DD-PBE0 on HSE06 geometries gives Cl on O's site next to La on Zr's site in monoclinic ZrO2 (P21/c) (charge +1, spin 1/2, on the O site with 3 Zr at a mean 2.09 Å, about C1 symmetry, nucleus: Zr with 6 O at 2.04 to 2.23 Å and 1 Cl at 2.60 Å, 4.94 Å from the atom with the most spin) (remark: this charge is never the stable one; the isotropic part lacks core polarization) an axial ⁹¹Zr hyperfine coupling b (A∥ = a + 2b) of -3.54 MHz.